DFT results

r²SCAN+rVV10 with HSE06 band edges predicts that Se-site Cl in Sr<sub>2</sub>Ge<sub>2</sub>Se<sub>5</sub> (P2<sub>1</sub>/c) (site 4e at 0.32 0.51 0.29, in the growth that favours it most) (remark: further charges may be stable) has a ΔE<sub>f</sub>(q = +1) with the Fermi energy at the VBM of -0.83 eV, a ΔE<sub>f</sub>(q = -1) with the Fermi energy at the VBM of 2.76 eV and a ΔE<sub>f</sub>(q = -2) with the Fermi energy at the VBM of 5.18 eV.